First-principles data

| Crystal | Symmetry | Case | Functional | Remark | Result |
|---|---|---|---|---|---|
| S4 Se1 Sn2 Te1 Ti1 | Cm | - | rMS-RPBEl | doubtful: it includes the strain energy of another functional's geometry | E_form -0.49 eV/atom |
| (010) Cd2 O4 Sn1 surface | C2/m | 8.2 Å film | hybrid DFT (HSE06) | - | surface energy γ 0.91 J m⁻² |